DFT results

- Pt adatom defect on a suspended 1T-HfS₂ monolayer: dielectric-dependent range-separated hybrid r2SCAN (remark: such values missed their lab check) (+2/+1) CTL above the VBM 0.38 eV, (+2/+1) CTL below the CBM 2.68 eV, vacuum-referenced (+2/+1) charge transition level -7.12 eV, (+1/0) CTL above the VBM 0.74 eV, (+1/0) CTL below the CBM 2.32 eV, vacuum-referenced (+1/0) charge transition level -6.76 eV
- β-Si3N4 [P63/m], Ag on Si's site, net spin 4 μB at charge +1 and 3 μB at charge 0: HSE (remark: the spin is unsure) (+1/0) CTL above the VBM 0.19 eV, (+1/0) CTL below the CBM 5.58 eV
- zinc-blende AlP [F-43m], interstitial Mo: r2SCAN with HSE06 band edges (remark: a lower state may be missing; less sure for a partly filled d or f shell; a charge may not be stable; an unsure finite-size correction) (+3/+2) CTL above the VBM 0.07 eV, (+3/+2) CTL below the CBM 2.21 eV
- α-quartz SiO2 [P3221], interstitial Na: DD-RSH-CAM (remark: a lower state may be missing; the host's gap may be too wide; this method missed its lab check) (+1/0) CTL above the VBM 9.96 eV, (+1/0) CTL below the CBM 0.97 eV
- c-BP, C_P center: r2SCAN with HSE06 band edges + a hydrogenic model with r2SCAN's band mass (remark: this method missed its lab check) (0/-1) CTL above the VBM 0.10 eV, (0/-1) CTL below the CBM 1.86 eV
- wurtzite GaN [P63mc], Tc on Ga's site, net spin 2 μB at charge +2 and 1 μB at charge +1: DD-r2SCAN (+2/+1) CTL above the VBM 1.80 eV, (+2/+1) CTL below the CBM 1.89 eV
- Hf-site Mo in free-standing 1T-HfSe₂ single layer: r2SCAN+rVV10 + SOC (remark: a shallow level, mostly set by the cell's size; depends on the cell's size; such values missed their lab check) (0/-1) CTL above the VBM 0.17 eV, (0/-1) CTL below the CBM 0.62 eV, vacuum-referenced (0/-1) charge transition level -5.55 eV
- ZrHfO₄ [P1̄], P_Hf center, alloy with ordered site occupancies: r2SCAN with HSE06 band edges (remark: the host's gap may be too narrow; this method missed its lab check) (+1/-1) CTL above the VBM 3.16 eV, (+1/-1) CTL below the CBM 2.21 eV
- Ag adatom defect on a suspended 1T-SnS₂ monolayer: r2SCAN+rVV10 (remark: depends on the cell's size; a carrier spreads over the cell; such values missed their lab check) (+1/0) CTL above the VBM 1.48 eV, (+1/0) CTL below the CBM 0.48 eV, vacuum-referenced (+1/0) charge transition level -5.64 eV
- In on B's site beside an adatom of H in free-standing monolayer h-BN: r2SCAN+rVV10 + SOC (remark: such values missed their lab check) (+1/0) CTL above the VBM -0.51 eV, vacuum-referenced (+1/0) charge transition level -6.55 eV, (0/-1) CTL above the VBM 2.45 eV, vacuum-referenced (0/-1) charge transition level -3.59 eV
- vacancy at a Se site in free-standing monolayer puckered SnSe: HSE (remark: one charge is never the lowest in HSE06 (negative U); an unsure charge correction; such values missed their lab check) (-1/-2) CTL above the VBM 1.08 eV, (-1/-2) CTL below the CBM 0.52 eV, vacuum-referenced (-1/-2) charge transition level -3.69 eV
- AlN, N_Al center, spin magnetic moments of 1 and 2 μB in charge states -1 and -2, respectively: HISS (remark: this method missed its lab check) (-1/-2) CTL above the VBM 3.68 eV, (-1/-2) CTL below the CBM 2.93 eV